Simulation summary

Task: estimate the DFT (PBE) result for ZnSnN2 (P-6m2, #187).
Answer: atomic volume 13.3 Å³ per atom

Task: estimate the rev-vdW-DF2 result for NbSi3C2Ge2 (P3m1).
Answer: formation enthalpy 0.13 eV/atom

Q: What does DFT-LDA give for Cr2OSBr2 (Pmm2, #25)?
A: The magnetization M is 1.00 μ_B/atom.

Q: What does PW91 give for AuCd (P-6m2, #187)?
A: The calculated bandgap energy is 0.00 eV.

Q: What does HSE06@PBE give for B3N2P (Imm2, #44) (under +4.5% shear between [001] and [100])?
A: The calculated direct gap Eg,dir is 1.680 eV.

Task: estimate the DFT (PBE) result for berlinite-type GaPO4 (remark: doubtful: the differences between the cells may be largely numerical noise or rounding).
Answer: hole effective mass mh* harmonically averaged over directions 6.589 m_0

Q: What does B3LYP give for h-ScN (P6_3/mmc, #194)?
A: The calculated direct gap Eg,dir is 2.675 eV.
When ScN (rock-salt, Fm-3m) is measured, the smallest direct gap is 2.1 eV.

Q: What does PBE+D3(BJ) give for Na6AsBi (P-6m2)?
A: The incompressibility is 22 GPa.

Task: estimate the DFT (PBEsol) result for YSc2InN4 (I-4m2) (+2.25% biaxial strain in the (001) plane).
Answer: lattice parameter a 4.732 angstrom, unit-cell parameter c 9.112 angstrom, density ρ 5.691 g/cc, avg. NN distance rNN 2.235 angstrom, shortest N nearest-neighbour distance 2.185 angstrom and largest N–ligand distance in the first coordination shell 2.371 angstrom

Task: estimate the HSEsol result for ZrWO5 (Pm, #6).
Answer: calculated bandgap energy 1.84 eV

Task: estimate the DFT (PBEsol) result for Li2SbNbO6 (R-3, #148) (+2% [11-20] uniaxial strain, lateral dimensions fixed) (remark: doubtful).
Answer: electron effective mass 0.71 m_0

Task: estimate the MACE-MPA-0+D3(BJ) (machine-learned potential) result for ZnSn5O6 (Cm, #8) (remark: without LO-TO splitting).
Answer: top zone-centre optical mode 528 cm-1